Compound; Symmetry; Functional; Remark; Result; observed
Zr2ZnBaN4; Cmcm, no. 63; HSE06; -; "high-frequency dielectric constant 7.75; refractive index n 2.78; birefringence 0.165; R (below Eg) 0.222; αe 18.4 Å³ per formula unit"; -
SrTiP2O8; C2/m, no. 12; HSE06; -; "high-frequency dielectric constant 3.13; refractive index n 1.77; birefringence 0.076; R (below Eg) 0.077; αe 15.4 Å³ per formula unit"; -
Ba4SrTe5; I4/mmm; r²SCAN and r²SCAN+rVV10; -; "high-frequency dielectric constant 5.38; lattice contribution to the static dielectric constant 5.85; refractive index n 2.32; birefringence 0.001; R (below Eg) 0.158; αe 59.6 Å³ per formula unit"; -
OsSm3O7; Cmcm, no. 63; r²SCAN and PBEsol+U; has imaginary modes; "high-frequency dielectric constant 5.96; refractive index n 2.44; birefringence 0.155; R (below Eg) 0.175; αe 22.1 Å³ per formula unit; maximum polar-mode LO frequency ωLO 727 cm⁻¹"; -
AuPdF5; P-1, no. 2; r²SCAN and HSE06; -; "high-frequency dielectric constant 3.45; lattice contribution to the static dielectric constant 1.35; refractive index n 1.86; birefringence 0.329; R (below Eg) 0.090; αe 11.3 Å³ per formula unit"; -
MnCsI3; P63/mmc, no. 194; r²SCAN+U+rVV10 and HSE06; -; "high-frequency dielectric constant 3.78; lattice contribution to the static dielectric constant 4.92; refractive index n 1.94; birefringence 0.049; R (below Eg) 0.103; αe 22.8 Å³ per formula unit"; -
CuRbO2; Cmcm, no. 63; HSE06; -; "high-frequency dielectric constant 3.41; refractive index n 1.85; birefringence 0.830; R (below Eg) 0.089; αe 8.27 Å³ per formula unit"; -
ilmenite-type ZnSiO3; R-3; HSE06; -; "high-frequency dielectric constant 3.43; refractive index n 1.85; birefringence 0.016; R (below Eg) 0.089; αe 4.79 Å³ per formula unit"; ZnSiO3 (amorphous): refractive index 1.65 (at 589 nm)
InB3O6; C2, no. 5; HSE06; -; "high-frequency dielectric constant 2.58; refractive index n 1.61; birefringence 0.104; R (below Eg) 0.054; αe 9.87 Å³ per formula unit"; -
monoclinic V2O3; -; HSE06; -; "high-frequency dielectric constant 5.69; refractive index n 2.38; birefringence 0.138; R (below Eg) 0.167; αe 7.38 Å³ per formula unit"; -
W2CuYO8; P2/c, no. 13; r2SCAN; -; "high-frequency dielectric constant 6.10; lattice contribution to the static dielectric constant 14.4; refractive index n 2.47; birefringence 0.414; R (below Eg) 0.179; αe 22.0 Å³ per formula unit"; -
CrBaO4; P21/c, no. 14; r2SCAN; -; "high-frequency dielectric constant 3.33; lattice contribution to the static dielectric constant 5.57; refractive index n 1.82; birefringence 0.081; R (below Eg) 0.085; αe 10.1 Å³ per formula unit"; CrBaO4 (hashemite, Pnma): refractive index 1.96 (at 589 nm, orthorhombic)
SnMnBaF6; P3, no. 143; HSE06; -; "high-frequency dielectric constant 2.68; refractive index n 1.64; birefringence 0.061; R (below Eg) 0.058; αe 12.0 Å³ per formula unit"; -
double perovskite ReCdBa2O6; -; PBEsol+U; has imaginary modes; "high-frequency dielectric constant 9.98; refractive index n 3.16; birefringence 0.000; R (below Eg) 0.269; αe 25.5 Å³ per formula unit; maximum polar-mode LO frequency ωLO 669 cm⁻¹"; -
Ba2IrNbO6; Fm-3m; r2SCAN; -; "high-frequency dielectric constant 6.86; lattice contribution to the static dielectric constant 14.8; refractive index n 2.62; birefringence 0.000; R (below Eg) 0.200; αe 21.1 Å³ per formula unit"; -
MgSrBaP2; Cmc21, no. 36; HSE06; -; "high-frequency dielectric constant 7.03; refractive index n 2.65; birefringence 0.022; R (below Eg) 0.205; αe 22.5 Å³ per formula unit"; -
cubic perovskite CsHgF3; Pm-3m; r2SCAN; -; "high-frequency dielectric constant 2.95; lattice contribution to the static dielectric constant 8.83; refractive index n 1.72; birefringence 0.000; R (below Eg) 0.070; αe 9.08 Å³ per formula unit"; -
Ta2Sr4O9; P63/m, no. 176; r2SCAN; -; "high-frequency dielectric constant 3.43; lattice contribution to the static dielectric constant 15.0; refractive index n 1.85; birefringence 0.097; R (below Eg) 0.089; αe 25.2 Å³ per formula unit"; -
CrAgP2S6; P2/c, no. 13; r²SCAN+rVV10 and PBEsol+U; -; "high-frequency dielectric constant 8.59; lattice contribution to the static dielectric constant 3.14; refractive index n 2.93; birefringence 0.961; R (below Eg) 0.241; αe 34.7 Å³ per formula unit"; -
dehydroxylated pyrophyllite (Al2Si4O11); P-1; HSE06; -; "high-frequency dielectric constant 2.33; refractive index n 1.53; birefringence 0.028; R (below Eg) 0.043; αe 15.9 Å³ per formula unit"; -
SrB4O7; Pmn21, no. 31; r2SCAN; -; "high-frequency dielectric constant 3.03; lattice contribution to the static dielectric constant 6.15; refractive index n 1.74; birefringence 0.003; R (below Eg) 0.073; αe 9.69 Å³ per formula unit"; refractive index 1.7377 (at 589 nm, greatest principal value)
MgCaO2; Pmmn, no. 59; r2SCAN; -; "high-frequency dielectric constant 3.37; lattice contribution to the static dielectric constant 23.6; refractive index n 1.84; birefringence 0.021; R (below Eg) 0.087; αe 4.88 Å³ per formula unit"; -
Sm4Na5Si4O16F; I-4, no. 82; r2SCAN; -; "high-frequency dielectric constant 2.99; lattice contribution to the static dielectric constant 8.80; refractive index n 1.73; birefringence 0.012; R (below Eg) 0.071; αe 36.0 Å³ per formula unit"; -
wadsleyite-type Co2SiO4; -; r²SCAN+U and HSE06; -; "high-frequency dielectric constant 3.73; lattice contribution to the static dielectric constant 5.12; refractive index n 1.93; birefringence 0.033; R (below Eg) 0.101; αe 7.87 Å³ per formula unit"; refractive index 1.91 (beta (modified spinel), at 589 nm, least principal value)